Calculated properties

Bis(ethylcyclopentadienyl)ruthenium adsorbed on amorphous TiO2 with 4.1 OH per nm² (1.46 nm² cell) was studied in transition-state theory on optB88-vdW//r²SCAN+rVV10 (remark: not checked against measurements; one patch of a glass that a learned potential made), where its Arrhenius activation energy of molecular desorption (250 °C) equals 1.33 eV, its log10 of the rate constant of molecular desorption in s⁻¹ (150 °C) equals 1.7, its log10 of the rate constant of molecular desorption in s⁻¹ (250 °C) equals 4.8, its log10 of the rate constant of molecular desorption in s⁻¹ (350 °C) equals 6.8 and its log10 of the rate constant of molecular desorption in s⁻¹ (450 °C) equals 8.3.
RuO4 adsorbed on a-SiO2 surface terminated by 4.1 Si-CH3 nm⁻² (1.45 nm² cell) was studied in transition-state theory on rev-vdW-DF2//r²SCAN+rVV10 (remark: not checked against measurements; a lower, reacted state exists; one patch of a glass that a learned potential made; the slab may have a lower form), where its Arrhenius activation energy of molecular desorption (250 °C) equals 0.32 eV, its log10 of the rate constant of molecular desorption in s⁻¹ (150 °C) equals 11.5, its log10 of the rate constant of molecular desorption in s⁻¹ (250 °C) equals 12.2, its log10 of the rate constant of molecular desorption in s⁻¹ (350 °C) equals 12.7 and its log10 of the rate constant of molecular desorption in s⁻¹ (450 °C) equals 13.0.
Within transition-state theory on optB88-vdW//r²SCAN+rVV10, bis(ethylbenzene)molybdenum adsorbed on a full inhibitor layer of acetic acid (bound by AcOH + OH* → C2H3O2* + H2O; 5.4 per nm²) on a-Al2O3 with an OH site density of 7.2 sites/nm² (1.11 nm² cell) (remark: not checked against measurements; one patch of a glass that a learned potential made; the reference layer relaxed to a lower form; the slab has a lower form; with estimated vibrations) is found to have a Arrhenius activation energy of molecular desorption (250 °C) of 0.90 eV, a log10 of the rate constant of molecular desorption in s⁻¹ (150 °C) of 7.7, a log10 of the rate constant of molecular desorption in s⁻¹ (250 °C) of 9.8 and a log10 of the rate constant of molecular desorption in s⁻¹ (350 °C) of 11.2.
Within transition-state theory on r²SCAN+rVV10, trimethoxy(propyl)silane adsorbed on bare W(110) slab (1.13 nm² cell) (remark: the adsorbed molecule has a nearly broken bond) is found to have a Arrhenius activation energy of molecular desorption (250 °C) of 2.37 eV, a log10 of the prefactor of molecular desorption in s⁻¹ (250 °C) of 21.8, a log10 of the rate constant of molecular desorption in s⁻¹ (150 °C) of -6.4, a log10 of the rate constant of molecular desorption in s⁻¹ (250 °C) of -1.0, a log10 of the rate constant of molecular desorption in s⁻¹ (350 °C) of 2.6 and a log10 of the rate constant of molecular desorption in s⁻¹ (450 °C) of 5.2.
Within transition-state theory on optB88-vdW//r²SCAN+rVV10, MoO2Cl2 adsorbed on a full inhibitor layer of hexafluoroacetylacetone (enol) (bound by Hhfac → C5HO2F6* + ½ H2; 2.6 per nm²), less one molecule per cell, on bare Mo(110) (1.54 nm² cell) (remark: not checked against measurements; with estimated vibrations) is found to have a Arrhenius activation energy of molecular desorption (400 °C) of 3.26 eV, a log10 of the rate constant of molecular desorption in s⁻¹ (250 °C) of -13.3, a log10 of the rate constant of molecular desorption in s⁻¹ (400 °C) of -6.2 and a log10 of the rate constant of molecular desorption in s⁻¹ (550 °C) of -1.8.
(ethylcyclopentadienyl)(pyrrolyl)ruthenium adsorbed on Cu2O(100) with 5.6 bridging OH/nm² (model of native copper oxide) (1.43 nm² cell) was studied in transition-state theory on r²SCAN+rVV10 (remark: not checked against measurements), where its Arrhenius activation energy of molecular desorption (250 °C) equals 1.07 eV, its log10 of the prefactor of molecular desorption in s⁻¹ (250 °C) equals 18.0, its log10 of the rate constant of molecular desorption in s⁻¹ (150 °C) equals 5.2, its log10 of the rate constant of molecular desorption in s⁻¹ (250 °C) equals 7.7, its log10 of the rate constant of molecular desorption in s⁻¹ (350 °C) equals 9.3 and its log10 of the rate constant of molecular desorption in s⁻¹ (450 °C) equals 10.5.
Tetrakis(tert-butoxo)hafnium adsorbed on a full inhibitor layer of butanal (bound by butanal → C4H8O*; 0.9 per nm²) on non-crystalline Si3N4 with 4.3 surface NH2 and 4.3 surface NH per square nanometer (1.16 nm² cell) was studied in transition-state theory on r²SCAN+rVV10 (remark: not checked against measurements; crowded by its periodic images; one patch of a glass that a learned potential made; the slab has a lower form; with estimated vibrations), where its Arrhenius activation energy of molecular desorption (250 °C) equals 1.31 eV, its log10 of the prefactor of molecular desorption in s⁻¹ (250 °C) equals 20.8, its log10 of the rate constant of molecular desorption in s⁻¹ (150 °C) equals 5.2, its log10 of the rate constant of molecular desorption in s⁻¹ (250 °C) equals 8.2 and its log10 of the rate constant of molecular desorption in s⁻¹ (350 °C) equals 10.2.
Within transition-state theory on optB88-vdW//r²SCAN+rVV10, pyridine adsorbed on amorphous WO3 with 4.1 OH per nm² (a model of tungsten's native oxide) (1.46 nm² cell) (remark: not checked against measurements; one patch of a glass that a learned potential made) is found to have a Arrhenius activation energy of molecular desorption (250 °C) of 1.14 eV, a log10 of the rate constant of molecular desorption in s⁻¹ (150 °C) of 3.7, a log10 of the rate constant of molecular desorption in s⁻¹ (250 °C) of 6.3, a log10 of the rate constant of molecular desorption in s⁻¹ (350 °C) of 8.1 and a log10 of the rate constant of molecular desorption in s⁻¹ (450 °C) of 9.3.
Butanethiol adsorbed on disordered RuO2 on Ru(0001) with an OH density of 3.8 nm⁻² (ruthenium native-oxide model) (1.57 nm² cell) was studied in transition-state theory on optB88-vdW//r²SCAN+rVV10 (remark: not checked against measurements; its electronic state is in doubt; one patch of a glass that a learned potential made), where its Arrhenius activation energy of molecular desorption (250 °C) equals 1.54 eV, its log10 of the rate constant of molecular desorption in s⁻¹ (150 °C) equals 0.4, its log10 of the rate constant of molecular desorption in s⁻¹ (250 °C) equals 3.9, its log10 of the rate constant of molecular desorption in s⁻¹ (350 °C) equals 6.3 and its log10 of the rate constant of molecular desorption in s⁻¹ (450 °C) equals 8.0.
Bis(ethylcyclopentadienyl)ruthenium adsorbed on a full inhibitor layer of iodoethane (bound by EtI → C2H5* + I*; 2.7 per nm²) on bare Cu(111) (1.48 nm² cell) was studied in transition-state theory on optB88-vdW//r²SCAN+rVV10 (remark: not checked against measurements; with estimated vibrations), where its Arrhenius activation energy of molecular desorption (250 °C) equals 0.77 eV, its log10 of the rate constant of molecular desorption in s⁻¹ (150 °C) equals 9.1, its log10 of the rate constant of molecular desorption in s⁻¹ (250 °C) equals 10.9 and its log10 of the rate constant of molecular desorption in s⁻¹ (350 °C) equals 12.0.
Within transition-state theory on ωB97M-V//r²SCAN+rVV10, tricarbonyl(trimethylenemethane)ruthenium adsorbed on a full inhibitor layer of butylphosphonic acid (bound by BuPO3H2 + OH* → PC4H10O3* + H2O; 4.5 per nm²), less one molecule per cell, on hydroxylated m-ZrO2(-111) surface (4.5 bridging OH/nm²) (1.33 nm² cell) (remark: not checked against measurements; the reference layer relaxed to a lower form; with estimated vibrations) is found to have a Arrhenius activation energy of molecular desorption (250 °C) of 0.55 eV, a log10 of the rate constant of molecular desorption in s⁻¹ (150 °C) of 11.0, a log10 of the rate constant of molecular desorption in s⁻¹ (250 °C) of 12.3 and a log10 of the rate constant of molecular desorption in s⁻¹ (350 °C) of 13.1.
Within transition-state theory on rev-vdW-DF2//r²SCAN+rVV10, (diethylamino)trimethylsilane adsorbed on bare Ru(0001) slab (1.01 nm² cell) (remark: this method missed its lab check on desorption) is found to have a Arrhenius activation energy of molecular desorption (250 °C) of 0.97 eV, a log10 of the rate constant of molecular desorption in s⁻¹ (150 °C) of 7.5, a log10 of the rate constant of molecular desorption in s⁻¹ (250 °C) of 9.7, a log10 of the rate constant of molecular desorption in s⁻¹ (350 °C) of 11.2 and a log10 of the rate constant of molecular desorption in s⁻¹ (450 °C) of 12.2.
Tricarbonyl(trimethylenemethane)ruthenium adsorbed on a full inhibitor layer of ethanol (bound by EtOH → C2H5O* + ½ H2; 4.2 per nm²), less one molecule per cell, on bare Pt(111) slab (1.67 nm² cell) was studied in transition-state theory on optB88-vdW//r²SCAN+rVV10 (remark: not checked against measurements; with estimated vibrations), where its Arrhenius activation energy of molecular desorption (250 °C) equals 0.68 eV, its log10 of the rate constant of molecular desorption in s⁻¹ (150 °C) equals 9.4, its log10 of the rate constant of molecular desorption in s⁻¹ (250 °C) equals 11.0 and its log10 of the rate constant of molecular desorption in s⁻¹ (350 °C) equals 12.0.
HfI4 adsorbed on a full inhibitor layer of bis(dimethylamino)dimethylsilane (bound by SiMe2(NMe2)2 + H* → SiC4H12N* + C2H7N; 1.7 per nm²) on a-HfO2 with an OH site density of 6.7 sites/nm² (1.19 nm² cell) was studied in transition-state theory on r²SCAN+rVV10 (remark: not checked against measurements; one patch of a glass that a learned potential made; with estimated vibrations), where its Arrhenius activation energy of molecular desorption (250 °C) equals 0.50 eV, its log10 of the prefactor of molecular desorption in s⁻¹ (250 °C) equals 17.8, its log10 of the rate constant of molecular desorption in s⁻¹ (150 °C) equals 11.8 and its log10 of the rate constant of molecular desorption in s⁻¹ (250 °C) equals 13.0.
MoCl5 adsorbed on a full inhibitor layer of pyridine (bound by pyridine → C5H4N* + H*; 3.8 per nm²), less one molecule per cell, on pristine C54-TiSi2(001) (1.57 nm² cell) was studied in transition-state theory on rev-vdW-DF2//r²SCAN+rVV10 (remark: not checked against measurements; the slab has a lower form; with estimated vibrations), where its Arrhenius activation energy of molecular desorption (400 °C) equals 3.83 eV, its log10 of the rate constant of molecular desorption in s⁻¹ (250 °C) equals -17.6, its log10 of the rate constant of molecular desorption in s⁻¹ (400 °C) equals -9.3 and its log10 of the rate constant of molecular desorption in s⁻¹ (550 °C) equals -4.1.
SiH4 adsorbed on amorphous Si2N2O functionalized with NH2 at 1.7/nm², OH at 3.4/nm² and NH at 3.4/nm² (1.18 nm² cell) was studied in transition-state theory on optB88-vdW//r²SCAN+rVV10 (remark: not checked against measurements; one patch of a glass that a learned potential made; the slab has a lower form), where its Arrhenius activation energy of molecular desorption (250 °C) equals 0.23 eV, its log10 of the rate constant of molecular desorption in s⁻¹ (150 °C) equals 11.6, its log10 of the rate constant of molecular desorption in s⁻¹ (250 °C) equals 12.1, its log10 of the rate constant of molecular desorption in s⁻¹ (350 °C) equals 12.4 and its log10 of the rate constant of molecular desorption in s⁻¹ (450 °C) equals 12.7.
Trichloro(cyclopentadienyl)hafnium adsorbed on a-Ta2O5 with an OH site density of 4.7 sites/nm² (1.27 nm² cell) was studied in transition-state theory on ωB97M-V//r²SCAN+rVV10 (remark: not checked against measurements; includes a surface proton's move; one patch of a glass that a learned potential made; the slab has a lower form), where its Arrhenius activation energy of molecular desorption (250 °C) equals 1.95 eV, its log10 of the rate constant of molecular desorption in s⁻¹ (150 °C) equals -4.4, its log10 of the rate constant of molecular desorption in s⁻¹ (250 °C) equals 0.1, its log10 of the rate constant of molecular desorption in s⁻¹ (350 °C) equals 3.1 and its log10 of the rate constant of molecular desorption in s⁻¹ (450 °C) equals 5.2.
Tetrakis(dimethylamido)zirconium adsorbed on a full inhibitor layer of bis(dimethylamino)dimethylsilane (bound by SiMe2(NMe2)2 → SiC4H12N* + C2H6N*; 1.1 per nm²), less one molecule per cell, on pristine (100) surface of TiN (1.78 nm² cell) was studied in transition-state theory on optB88-vdW//r²SCAN+rVV10 (remark: not checked against measurements; its electronic state is in doubt; with estimated vibrations), where its Arrhenius activation energy of molecular desorption (250 °C) equals 3.09 eV, its log10 of the rate constant of molecular desorption in s⁻¹ (150 °C) equals -12.2, its log10 of the rate constant of molecular desorption in s⁻¹ (250 °C) equals -5.1 and its log10 of the rate constant of molecular desorption in s⁻¹ (350 °C) equals -0.4.
HfCl4 adsorbed on a full inhibitor layer of aniline (bound by aniline → C6H6N* + H*; 2.7 per nm²), less one molecule per cell, on clean NiSi(010) facet (space group No. 62 in the Pnma setting, shortest lattice vector b) (1.13 nm² cell) was studied in transition-state theory on optB88-vdW//r²SCAN+rVV10 (remark: not checked against measurements; the slab has a lower form; with estimated vibrations), where its Arrhenius activation energy of molecular desorption (250 °C) equals 1.30 eV, its log10 of the rate constant of molecular desorption in s⁻¹ (150 °C) equals 2.5, its log10 of the rate constant of molecular desorption in s⁻¹ (250 °C) equals 5.5 and its log10 of the rate constant of molecular desorption in s⁻¹ (350 °C) equals 7.5.
Bis(ethylcyclopentadienyl)ruthenium adsorbed on a full inhibitor layer of butanethiol (bound by BuSH + OH* → C4H9S* + H2O; 5.2 per nm²) on a-InGaZnO4 with an OH site density of 6.9 sites/nm² (1.16 nm² cell) was studied in transition-state theory on HSE06-D3(BJ)//r²SCAN+rVV10 (remark: not checked against measurements; one patch of a glass that a learned potential made; the slab has a lower form; with estimated vibrations), where its Arrhenius activation energy of molecular desorption (250 °C) equals 0.60 eV, its log10 of the rate constant of molecular desorption in s⁻¹ (150 °C) equals 11.1 and its log10 of the rate constant of molecular desorption in s⁻¹ (250 °C) equals 12.4.